First-principles data

gas-phase dissociation RuMeF2⁻ → RuMeF + F⁻ by ωB97M-V//ωB97X-D3(BJ) (remark: not checked against measurements) → ΔE of dissociation at 0 K 3.28 eV
dissociation of gas-phase SiHF⁺ into SiF⁺ and H by ωB97M-V//ωB97X-D3(BJ) (remark: not checked against measurements) → ΔE of dissociation at 0 K 0.90 eV
gas-phase dissociation Pt(MeCp)⁺ → Pt⁺ + MeCp by ωB97M-V//ωB97X-D3(BJ) (remark: not checked against measurements; far from the other functionals) → ΔE of dissociation at 0 K 4.31 eV
gas-phase dissociation In(EtCp)Me2⁺ (rearranged) → In(EtCp)Me + CH3⁺ by ωB97M-V//ωB97X-D3(BJ) (remark: not checked against measurements) → ΔE of dissociation at 0 K 5.19 eV